At the r2SCAN on HSE06 geometries level, Ca on Al's site next to Zr on Al's site in wurtzite AlN [P63mc] (charge +1, spin 1/2, about C1 symmetry, nucleus: Al with 4 N at 1.85 to 1.90 Å, 1.9 Å from the atom with the most spin, the lower in isotropic coupling's size of 2 such) shows a ²⁷Al quadrupolar coupling constant of 5.24 MHz and a net spin within the atom's Voronoi cell of -0.006 electrons.